Computed values

We ran r2SCAN on HSE06 geometries on germanium on a lattice site adjacent to interstitial carbon in cubic diamond (C) (charge +1, spin 1/2, about C1 symmetry, nucleus: C with 3 C at 1.52 Å and 1 Ge at 1.81 Å, 4.12 Å from the atom with the most spin) (remark: in a test radical the isotropic part was over 25% off the all-electron value) and found that its ¹³C Fermi contact term a is 15.9 MHz and its b(¹³C) (where A∥ = a + 2b) is 2.86 MHz.

We ran r2SCAN on HSE06 geometries on Pt on Si's site in 3C-SiC [F-43m] (3C polytype, charge 0, spin 1, about Cs symmetry, nucleus: C with 3 Si at 1.85 to 1.89 Å and 1 Pt at 2.04 Å, 2.04 Å from the atom with the most spin) (remark: the ground state is unsure; in a test radical the isotropic part was over 25% off the all-electron value) and found that its ¹³C Fermi contact term a is 11.6 MHz and its b(¹³C) (where A∥ = a + 2b) is 6.76 MHz.